Crystal & System & Method & Remark & Result \\
\hline
reaction AlCpI2* → AlI2* + (Cp)* on Al/Co-terminated CoAl(110) & - & harmonic transition-state theory on optB88-vdW//rev-vdW-DF2 & the same calculation in rev-vdW-DF2 missed its lab check on barriers; the barrier may be far too high, as the path may not begin at the reactant's lowest pose; only an estimate, as no saddle converged & log10 of the reaction probability per collision from the gas (300 °C) 0.0 \\
the reaction Si3H8* → SiH3SiH2SiH2* + H* on Si-terminated CoSi2(111) & - & harmonic transition-state theory on optB88-vdW//rev-vdW-DF2 & the same calculation in rev-vdW-DF2 missed its lab check on barriers; the saddle is mainly another motion than the bond's breaking & log10 of the reaction probability per collision from the gas (300 °C) -1.8 \\
Si₃H₈(ads) → SiH₃SiH₂SiH₂(ads) + H(ads) on CoSi(100) with mixed Co/Si termination & - & harmonic transition-state theory on optB88-vdW//rev-vdW-DF2 & the same calculation in rev-vdW-DF2 missed its lab check on barriers; it probably has a faster way to split; no saddle was found on the path & log10 of the reaction probability per collision from the gas (300 °C) 0.0 \\
reaction Mo(CH2CHCH2)Cp(CO)2* → Mo(CH2CHCH2)(CO)2* + (Cp)* on Mo(110) precovered with 2.9 CH2CHCH2 per nm² & simulation cell of 1.75 nm² in the surface plane & harmonic transition-state theory on r2SCAN+rVV10//rev-vdW-DF2 & the same calculation in rev-vdW-DF2 missed its lab check on clean surfaces' barriers; the layer rearranges into a higher form than its reference, and a lower one may exist; the search may have missed a lower arrangement of the layer; a lower path may have been missed; only an estimate, as no saddle converged; may be too fast, as any rise to the separated fragments isn't counted; DFT didn't follow the whole path & log10 of the reaction probability per collision from the gas (300 °C, if the layer doesn't block it) -5.7 \\
bond cleavage in SiH₂Cl₂* giving SiH₂Cl* + Cl* on Si-terminated C54-TiSi₂(111) after preadsorption of 8.8 Br atoms nm⁻² & simulation cell of 1.36 nm² in the surface plane & harmonic transition-state theory on optB88-vdW//rev-vdW-DF2 & the same calculation in rev-vdW-DF2 missed its lab check on clean surfaces' barriers; the layer has a lower arrangement that the search missed; the surface itself rearranges; counts from the reactant's rearranged layer; the top may be too high, as its layer is in a higher form than the reactant's; the search may have missed a lower arrangement of the layer; may include a further rebuilding of the surface; the layer is metastable; only an estimate, as no saddle converged & log10 of the reaction probability per collision from the gas (300 °C, if the layer doesn't block it) -26.9 \\
reaction Cu(hfac)2* → Cu(hfac)* + hfac* on Al-terminated θ-CuAl2(001) precovered with 3.8 C2H5 per nm² & 1.83 nm² cell, hfac: hexafluoroacetylacetonate & harmonic transition-state theory on RPBE//rev-vdW-DF2 & the surface itself rearranges; may be too fast, as any rise to the separated fragments isn't counted; further bonds break past the saddle & log10 of the reaction probability per collision from the gas (300 °C, if the layer doesn't block it) -19.4 \\
surface reaction CH₃CH₂OH(ad) → CH₂CH₂OH(ad) + H(ad) on ethylbenzene-modified Ru(0001) (1.3 molecules nm⁻²) & 1.59 nm² cell, PhEt: ethylbenzene & harmonic transition-state theory on RPBE//rev-vdW-DF2 & any barrier to entering the layer is left out & log10 of the reaction probability per collision from the gas (300 °C, if the layer doesn't block it) -16.9 \\
dissociation of adsorbed CH₃CH(CH₃)OH into adsorbed CH₃CH(CH₂)OH and H on F-precovered Ir(111) (11.6 F atoms per nm²) & simulation cell of 1.03 nm² in the surface plane & harmonic transition-state theory on RPBE//rev-vdW-DF2 & any barrier to entering the layer is left out; may be too fast, as any rise to the separated fragments isn't counted & log10 of the reaction probability per collision from the gas (300 °C, if the layer doesn't block it) -3.5 \\
the reaction AlH(CH3)2* → AlH(CH3)* + CH3* on Al/Sc-terminated Al3Sc(111) precovered with 16.4 Al per nm² & 1.16 nm² cell & harmonic transition-state theory on r2SCAN+rVV10//rev-vdW-DF2 & the same calculation in rev-vdW-DF2 missed its lab check on clean surfaces' barriers; the surface itself rearranges; counts from the reactant's rearranged layer & log10 of the reaction probability per collision from the gas (300 °C) 0.0 \\
the reaction Ni(iPr-amd)2* → Ni(CH3CH(CH3)NC(CH3)NC(CH3)CH3)(iPr-amd)* + H* on Al/Ni-terminated NiAl(110) precovered with 21.9 Ni per nm² & 1.64 nm² cell, iPr-amd: N,N'-diisopropylacetamidinate & harmonic transition-state theory on RPBE//rev-vdW-DF2 & the barrier may be far too high, as the path may not begin at the reactant's lowest pose; the surface itself rearranges; may be too fast, as any rise to the separated fragments isn't counted & log10 of the reaction probability per collision from the gas (300 °C) -18.4 \\
the reaction SiCl2I2* → SiCl2I* + I* on Si-terminated TaSi2(10-12) & - & harmonic transition-state theory on RPBE//rev-vdW-DF2 & - & log10 of the reaction probability per collision from the gas (300 °C) -10.5 \\
O-precovered Rh(211) (16.9 × 10¹⁴ O cm⁻²): O₂* → 2 O* & simulation cell of 1.07 nm² in the surface plane & harmonic transition-state theory on RPBE//rev-vdW-DF2 & the layer has a lower arrangement that the search missed; the surface itself rearranges; may include a further rebuilding of the surface; the layer is metastable; any barrier to entering the layer is left out & log10 of the reaction probability per collision from the gas (300 °C, if the layer doesn't block it) -7.0 \\
Si₂H₆* ⟶ SiH₃SiH₂* + H* dissociation on the mixed Ru/Si-terminated (110) facet of RuSi (CsCl type) & - & harmonic transition-state theory on RPBE//rev-vdW-DF2 & it probably has a faster way to split & log10 of the reaction probability per collision from the gas (300 °C) 0.0 \\
C₂H₂(ads) → CHC(ads) + H(ads) on HfN(100) with mixed Hf/N termination & - & harmonic transition-state theory on RPBE//rev-vdW-DF2 & - & log10 of the reaction probability per collision from the gas (300 °C) -0.1 \\
the reaction Rh(acac)3* → Rh(acac)2* + acac* on Si-terminated MnP-type RhSi(011) (axes b < a < c) precovered with 2.5 N(CH3)2 per nm² & 1.58 nm² cell, acac: acetylacetonate & harmonic transition-state theory on RPBE//rev-vdW-DF2 & a lower path may have been missed; any barrier to entering the layer is left out; may be too fast, as any rise to the separated fragments isn't counted & log10 of the reaction probability per collision from the gas (300 °C, if the layer doesn't block it) -42.7 \\
the reaction MoCl5* → MoCl4* + Cl* on Si-terminated tetragonal MoSi2(112) precovered with 7.3 H per nm² & 1.24 nm² cell & harmonic transition-state theory on optB88-vdW//rev-vdW-DF2 & the same calculation in rev-vdW-DF2 missed its lab check on clean surfaces' barriers; the surface itself rearranges; the layer rearranges into a higher form than its reference, and a lower one may exist; may be too fast, as any rise to the separated fragments isn't counted & log10 of the reaction probability per collision from the gas (300 °C, if the layer doesn't block it) 0.0 \\